Simulation summary

ZrCuSn in P63mc | MS2 | density of states within about 0.2 eV of the Fermi energy 0.377 states/eV per atom
Cd2MgZn3S2Se4 in #1 | HSE06 | formation energy from the elements -0.94 eV/atom
Ni3N in P-6m2, on the lattice of Mn3N | v2-sregTM | density of states within about 0.2 eV of the Fermi energy 0.668 states/eV per atom | mean Fermi velocity ⟨vF⟩ 2.707 10⁵ m/s | spin polarization around the Fermi energy -41.93 % | max. atomic spin moment ms 0.590 Bohr magnetons
molybdenum vanadium sulfide MoV2S6 in #148 | HSE06 | density of states within about 0.2 eV of the Fermi energy 0.453 states/eV per atom
TiMo3S4Te4 in #156, -0.5% uniaxial strain along [11-20] | HSE06+D3(BJ) | volume 19.9 A^3/atom
hafnium tin selenide Hf2SnSe6 in #164, +0.5% biaxial strain in the (0001) plane | HSE06+D3 | volume 26.2 A^3/atom
Ta-Ru-Co compound TaRuCo in #194, -1.5% uniaxial strain along [0001] | PBEsol | density of states within about 0.2 eV of the Fermi energy 0.651 states/eV per atom | strain-induced change in total energy 3.932 meV atom⁻¹ | uniaxial normal stress (compression negative) -6.429 GPa
Zr-Pd-Cu-Al compound Zr2PdCu3Al2 in #156 | r2SCAN | density ρ 7.019 g/cm3 | mean nearest-neighbor separation 2.578 Å | unit-cell parameter a 4.237 Å | cell parameter along the c axis 8.115 Å | ⟨d⟩ from the Cu site to its 11 NNs 2.706 Å
CaSbS2Br in C2/m | r2SCAN+D3(BJ) (remark: without LO-TO splitting) | highest Γ-point phonon frequency 329 cm⁻¹
LaTaAsO in P4/nmm, on the lattice of LaTaPO | PBEsol | lowest optical-branch frequency at the BZ center (negative for an imaginary mode) 74.23 cm⁻¹
ordered Mg0.5Hg0.5O in #166, -1.2% uniaxial strain along [0001] | r2SCAN | strain-induced change in total energy 2.528 meV atom⁻¹ | uniaxial normal stress (compression negative) -4.910 GPa
ordered Cs0.5K0.5CdAs0.25P0.75 in #8 | PBEsol | shear sound speed (polycrystalline) 2.116 km s⁻¹ | Debye temperature derived from elastic moduli 225.1 K